Calculated properties

With r2SCAN+rVV10, we obtain for TiSnTe6 [C2/m] an average QTAIM charge of Ti of 1.43 e, an average QTAIM charge of Sn of 0.55 e and an average QTAIM charge of Te of -0.33 e.
Calculations on SrNbIr2Al [I-4m2, #119] with r2SCAN yield an average QTAIM charge of Sr of 1.37 e, an average QTAIM charge of Nb of 1.18 e, an average QTAIM charge of Ir of -2.20 e and an average QTAIM charge of Al of 1.84 e.